Simulation summary

1. BaPd3Sn2 (space group P6/mmm, no. 191): DFT-r2SCAN Ba-site Vzz 13.9 ×10²¹ V/m², ηQ(Ba) 0.00, Ba NQCC (absolute value) 79.3 MHz, highest pure quadrupole resonance frequency of barium 39.7 MHz, Pd-site Vzz 3.32 ×10²¹ V/m², ηQ(Pd) 0.21